| Crystal | Symmetry | Method | Result | measured |
|---|---|---|---|---|
| tetragonal ClOSm | P4/nmm | r2SCAN | mass density 6.26 g/cc; energy relative to competing phases -171 meV per atom | - |
| tetragonal CsGe₂PtRh | I-4m2 | r2SCAN | mass density 7.58 g/cc; energy relative to competing phases -34 meV per atom; D(EF) 0.18 per eV per atom | - |
| rhombohedral Al₂C₂Ti₃ | R-3m | r2SCAN | mass density 3.92 g/cc; energy relative to competing phases 70 meV per atom; E_coh per atom 5.92 eV per atom; D(EF) 0.40 per eV per atom | - |
| Ba4P2S | Cc | r2SCAN+rVV10 | mass density 4.72 g/cc; energy relative to competing phases -30 meV per atom; E_coh per atom 4.35 eV per atom | - |
| rhombohedral Gd₂O₂Se₃V₂ | R-3m | r2SCAN | mass density 6.87 g/cc; energy relative to competing phases 40 meV per atom; E_coh per atom 5.69 eV per atom | - |
| farringtonite Mg3(PO4)2 | P21/c | r2SCAN | mass density 2.76 g/cc; energy relative to competing phases -52 meV per atom; E_coh per atom 5.52 eV per atom | density 2.74 g/cm³ (farringtonite, measured specific gravity) |
| cubic AlFeNi₆ | Fm-3m | r2SCAN | mass density 8.26 g/cc; energy relative to competing phases 12 meV per atom; E_coh per atom 4.79 eV per atom; D(EF) 0.45 per eV per atom | - |
| monoclinic Se₅Sn₂Sr₃ | C2 | r2SCAN+rVV10 | mass density 5.03 g/cc; energy relative to competing phases 37 meV per atom; E_coh per atom 4.21 eV per atom | - |
| triclinic BiO₅Tc | P-1 | rev-vdW-DF2 | mass density 5.08 g/cc | - |
| orthorhombic Al₂Be₇Cl₆P₂S₄ | C222 | r2SCAN+rVV10 | mass density 2.29 g/cc; energy relative to competing phases 87 meV per atom; E_coh per atom 4.21 eV per atom | - |
| monoclinic Al₂Cu₂STe₃ | C2 | r2SCAN+rVV10 | mass density 5.04 g/cc; energy relative to competing phases 33 meV per atom; E_coh per atom 3.79 eV per atom | - |
| rhombohedral NaPaSb₂ | R-3m | r2SCAN+rVV10 | mass density 6.61 g/cc; energy relative to competing phases 87 meV per atom; E_coh per atom 3.92 eV per atom | - |
| tetragonal BiCrO₄Pb | P4₂/m | r2SCAN | mass density 8.04 g/cc; energy relative to competing phases 7 meV per atom; E_coh per atom 4.53 eV per atom | - |
| Ra5Hg3Sb | P21/c | r2SCAN+D4 | mass density 7.77 g/cc; energy relative to competing phases 60 meV per atom; D(EF) 0.81 per eV per atom | - |
| monoclinic BiO₅PbV | C2/m | r2SCAN | mass density 7.45 g/cc; energy relative to competing phases 9 meV per atom; E_coh per atom 4.91 eV per atom | - |
| triclinic MoO₃₂Sn₄Ti₆W₃ | P1 | r2SCAN | mass density 6.06 g/cc; energy relative to competing phases 48 meV per atom; E_coh per atom 6.04 eV per atom | - |
| rhombohedral Cl₆Li₂V | R-3 | r2SCAN+rVV10 | mass density 2.50 g/cc; energy relative to competing phases 0 meV per atom; E_coh per atom 3.54 eV per atom | - |
| Cs6RhPd23Te12 | Cm | r2SCAN | mass density 7.61 g/cc; energy relative to competing phases 35 meV per atom; D(EF) 0.52 per eV per atom | - |
| Ag12Hg5PdGe6S24 | P1 | r2SCANh | mass density 5.48 g/cc | - |
| orthorhombic O₆SrV₂ | Pnma | r2SCAN | mass density 4.22 g/cc; energy relative to competing phases -3 meV per atom; E_coh per atom 5.95 eV per atom | - |
| CaY2S2F4 | I4/mmm | r2SCAN | mass density 4.33 g/cc; energy relative to competing phases 8 meV per atom; E_coh per atom 5.83 eV per atom | - |
| rhombohedral CuPdTe₂ | R3m | optB86b-vdW | mass density 7.48 g/cc; energy relative to competing phases 112 meV per atom; D(EF) 0.46 per eV per atom | - |
| rhombohedral AuCa₂ClO₂ | R-3m | r2SCAN | mass density 5.05 g/cc; energy relative to competing phases 0 meV per atom; E_coh per atom 4.79 eV per atom | - |
| orthorhombic In₂Ir₂Sn | Pcca | r2SCAN | mass density 12.45 g/cc; energy relative to competing phases 87 meV per atom; E_coh per atom 4.63 eV per atom; D(EF) 0.14 per eV per atom | - |
| SmRu2Si2 | I4/mmm | r2SCAN | mass density 8.01 g/cc; energy relative to competing phases -174 meV per atom; D(EF) 0.42 per eV per atom | - |
| tetragonal MnN₂Ti | P4/nmm | r2SCAN | mass density 5.69 g/cc; energy relative to competing phases 30 meV per atom; E_coh per atom 5.61 eV per atom; D(EF) 0.32 per eV per atom | - |
| eta2-CuAl | C2/m | r2SCAN | mass density 5.51 g/cc; energy relative to competing phases -13 meV per atom; E_coh per atom 3.99 eV per atom; D(EF) 0.19 per eV per atom | density 5.31 g/cm³ (η) |
| trigonal Zr₆In₄C₃H₂ | P3m1 | r2SCAN | mass density 6.79 g/cc; E_coh per atom 5.47 eV per atom; D(EF) 0.39 per eV per atom | - |
| Hf4SbN4Te | P2/m | r2SCAN | mass density 10.35 g/cc; energy relative to competing phases 48 meV per atom; E_coh per atom 6.48 eV per atom; D(EF) 0.11 per eV per atom | - |
| orthorhombic Mo₄TaV | Cmmm | r2SCAN | mass density 10.94 g/cc; energy relative to competing phases 24 meV per atom; E_coh per atom 5.99 eV per atom; D(EF) 0.44 per eV per atom | - |
| KLaSiO4 | P21/c | r2SCAN | mass density 4.62 g/cc; energy relative to competing phases -32 meV per atom; E_coh per atom 6.15 eV per atom | - |
| La2YO3 | P-3m1 | r2SCAN+rVV10 | mass density 7.27 g/cc; energy relative to competing phases 41 meV per atom; E_coh per atom 6.72 eV per atom; D(EF) 0.47 per eV per atom | - |